Computed values

## rhombohedral Cd2BiCl (R-3m, #166)
PET-OMAD-S (machine-learned potential) results
elastic constant C11: 34.92 GPa
elastic constant C12: 47.33 GPa
elastic constant C13: 30.11 GPa
elastic constant C33: 55.46 GPa
elastic constant C44: 0.93 GPa

## tetragonal YTlTe2 (I4/mcm, #140), with the lattice vectors of ScTlTe2
PET-MAD-S 1.6 (machine-learned potential) results
elastic constant C11: 30.66 GPa
elastic constant C12: 11.06 GPa
elastic constant C13: 13.45 GPa
elastic constant C33: 72.03 GPa
elastic constant C44: -15.81 GPa

## tetragonal NaAlTe2 (I4/mcm, #140)
LDA results
elastic constant C11: 31.28 GPa
elastic constant C12: 32.10 GPa
elastic constant C13: 12.44 GPa
elastic constant C33: 85.29 GPa
elastic constant C44: 13.34 GPa

## B2 TaRu (Pm-3m)
optB88-vdW results
remark: doubtful: the cell is unstable against strain in DFT
elastic constant C11: 133.8 GPa
elastic constant C12: 311.4 GPa
elastic constant C44: 77.81 GPa

## rhombohedral Pb3ZnS4 (R-3m, #166)
MACE-MPA-0 (machine-learned potential) results
elastic constant C11: 32.40 GPa
elastic constant C12: 85.70 GPa
elastic constant C13: 46.74 GPa
elastic constant C33: 89.23 GPa
elastic constant C44: 18.12 GPa

## trigonal InYAl4N6 (P3m1, #156)
PET-MAD-S 1.6 (machine-learned potential) results
elastic constant C11: 288.9 GPa
elastic constant C12: 105.7 GPa
elastic constant C13: 106.3 GPa
elastic constant C33: 330.6 GPa
elastic constant C44: -16.56 GPa

## Na2TaNbO6 (R-3)
MACE-MPA-0+D3(BJ) (machine-learned potential) results
elastic constant C11: 264.3 GPa
elastic constant C12: 84.57 GPa
elastic constant C13: 87.12 GPa
elastic constant C33: 235.1 GPa
elastic constant C44: -0.20 GPa

## beta-Ti
PBE results
remark: doubtful: the cell is unstable against strain in DFT
elastic constant C11: 94.44 GPa
elastic constant C12: 115.9 GPa
elastic constant C44: 41.26 GPa

## Pd3In3Sn2 (R3m)
PET-OMat-S (machine-learned potential) results
elastic constant C11: 75.37 GPa
elastic constant C12: 76.22 GPa
elastic constant C13: 48.05 GPa
elastic constant C33: 45.79 GPa
elastic constant C44: 11.96 GPa

## face-centered cubic Ta
rev-vdW-DF2 results
remark: doubtful: the cell is unstable against strain in DFT
elastic constant C11: 112.0 GPa
elastic constant C12: 242.2 GPa
elastic constant C44: 53.51 GPa

## tetragonal Ni2Cu3Al3 (P4mm, #99)
PET-OMat-S (machine-learned potential) results
elastic constant C11: 125.6 GPa
elastic constant C12: 149.2 GPa
elastic constant C13: 114.1 GPa
elastic constant C33: 199.9 GPa
elastic constant C44: 85.15 GPa

## Zn3TlPAs2 (P-6m2)
PET-OMAD-S (machine-learned potential) results
elastic constant C11: 86.79 GPa
elastic constant C12: 58.03 GPa
elastic constant C13: 45.38 GPa
elastic constant C33: 87.95 GPa
elastic constant C44: -4.78 GPa

## rhombohedral Cu2TiSnO6 (R3, #146)
MACE-MPA-0 (machine-learned potential) results
elastic constant C11: 221.3 GPa
elastic constant C12: 166.0 GPa
elastic constant C13: 96.57 GPa
elastic constant C33: 207.7 GPa
elastic constant C44: -13.31 GPa

## TaGe (F-43m)
PET-OMAD-S (machine-learned potential) results
elastic constant C11: 113.5 GPa
elastic constant C12: 93.81 GPa
elastic constant C44: -1.27 GPa

## rhombohedral CeCoO3 (R-3c, #167)
PET-OMat-S (machine-learned potential) results
elastic constant C11: 93.89 GPa
elastic constant C12: 152.1 GPa
elastic constant C13: 21.05 GPa
elastic constant C33: 107.2 GPa
elastic constant C44: 27.58 GPa

## Cd (Fm-3m)
PET-OMat-S (machine-learned potential) results
elastic constant C11: 57.67 GPa
elastic constant C12: 28.93 GPa
elastic constant C44: -3.50 GPa

## MoAl2 (I4/mmm)
r2SCAN results
remark: doubtful: the cell is unstable against strain in DFT
elastic constant C11: 112.9 GPa
elastic constant C12: 223.8 GPa
elastic constant C13: 114.6 GPa
elastic constant C33: 229.7 GPa
elastic constant C44: 85.33 GPa

## rhombohedral ScSbSe3 (R3m, #160)
PET-OMAD-S (machine-learned potential) results
elastic constant C11: 61.84 GPa
elastic constant C12: 24.04 GPa
elastic constant C13: 11.29 GPa
elastic constant C33: 30.83 GPa
elastic constant C44: 0.79 GPa

## GaScO3 (R3m)
PBEsol results
remark: doubtful: the cell is unstable against strain in DFT
elastic constant C11: 247.8 GPa
elastic constant C12: 243.5 GPa
elastic constant C13: 73.32 GPa
elastic constant C33: 278.8 GPa
elastic constant C44: 54.04 GPa

## cuprite-type Ag2O
vdW-DF results
elastic constant C11: 55.10 GPa
elastic constant C12: 54.89 GPa
elastic constant C44: 0.20 GPa

## rhombohedral Ag3Cu3GaSb (R3m, #160)
PET-OMat-S (machine-learned potential) results
elastic constant C11: 118.9 GPa
elastic constant C12: 82.50 GPa
elastic constant C13: 58.04 GPa
elastic constant C33: 71.19 GPa
elastic constant C44: -27.09 GPa

## PbZnSeTe (R3m)
PET-OMat-S (machine-learned potential) results
elastic constant C11: 0.50 GPa
elastic constant C12: 68.95 GPa
elastic constant C13: 0.16 GPa
elastic constant C33: 17.54 GPa
elastic constant C44: -49.10 GPa

## trigonal Hf2Si4CGe5 (P3m1, #156)
PET-OMat-S (machine-learned potential) results
elastic constant C11: 66.77 GPa
elastic constant C12: 57.17 GPa
elastic constant C13: 68.12 GPa
elastic constant C33: 166.5 GPa
elastic constant C44: -31.39 GPa

## bcc In, relaxed from bcc
PET-MAD-S 1.6 (machine-learned potential) results
elastic constant C11: 28.28 GPa
elastic constant C12: 37.74 GPa
elastic constant C44: 3.83 GPa

## FeCoPt2 (Fm-3m)
PET-OMat-S (machine-learned potential) results
remark: not the ground state
elastic constant C11: 73.79 GPa
elastic constant C12: 227.2 GPa
elastic constant C44: 111.6 GPa

## KNbSe3 (R3m)
SevenNet-l3i5+D3(BJ) (machine-learned potential) results
remark: doubtful: the cell is unstable against strain in DFT
elastic constant C11: 60.63 GPa
elastic constant C12: 50.75 GPa
elastic constant C13: 42.27 GPa
elastic constant C33: 65.71 GPa
elastic constant C44: -22.41 GPa

## cubic MoO3, with the lattice vectors of ReO3
PBEsol results
remark: doubtful: two programs disagree under PBEsol
elastic constant C11: 616.8 GPa
Poisson's ratio (Hill average): 0.289
longitudinal speed of sound in a polycrystal: 9.479 km/s

## cubic Cu2AgZn (Fm-3m, #225)
PET-OMAD-S (machine-learned potential) results
elastic constant C11: 126.7 GPa
elastic constant C12: 132.9 GPa
elastic constant C44: 66.01 GPa

## tetragonal CoAl2 (I4/mmm, #139)
PET-OMat-S (machine-learned potential) results
elastic constant C11: 139.1 GPa
elastic constant C12: 151.1 GPa
elastic constant C13: 113.2 GPa
elastic constant C33: 172.0 GPa
elastic constant C44: 125.0 GPa

## cubic Hg3P2 (Pn-3m, #224)
PET-MAD-S 1.6 (machine-learned potential) results
elastic constant C11: 65.53 GPa
elastic constant C12: 55.56 GPa
elastic constant C44: -3.21 GPa

## rhombohedral Ta2Si3C5 (R3m, #160)
MACE-MPA-0 (machine-learned potential) results
elastic constant C11: 211.5 GPa
elastic constant C12: 217.1 GPa
elastic constant C13: 126.7 GPa
elastic constant C33: 342.1 GPa
elastic constant C44: -820.8 GPa

## cubic GdIn (Pm-3m, #221), with the lattice vectors of CaIn
PET-OMat-S (machine-learned potential) results
elastic constant C11: 36.32 GPa
elastic constant C12: 43.91 GPa
elastic constant C44: 35.36 GPa